Calculated properties

Calculations on rhombohedral La₈PtSe₄S₃ [R3̄m] with r2SCAN+rVV10 yield a hyperbolic bandwidth of 0.00 eV and a mean interband ε″ (800–2500 nm) of 26.
With r2SCAN, we obtain for tetragonal Ca₂Au₃Ga₄Sb [P4̄m2] a D(EF) with spin-orbit interaction of 0.31 per eV per atom.
With r2SCAN, we obtain for SrPdAs [P-6m2] an average volume of strontium atoms by Bader partitioning of 19.1 Å3, an average volume of palladium atoms by Bader partitioning of 24.7 Å3 and an average volume of arsenic atoms by Bader partitioning of 27.3 Å3.
With r2SCAN+rVV10 shifted to the HSE06 gap, we obtain for Tl2Np2ZrSe6 [C2/m] a zero-frequency electronic refractive index of 2.94, a high-frequency dielectric constant ε∞ of 8.66, a refractive index at a wavelength of 589 nm of 2.51, a long-wavelength Δn of 0.439, a refractive-index anisotropy at 589 nm of 0.603 and an E_onset (direct absorption, α = 1/μm) of 1.64 eV.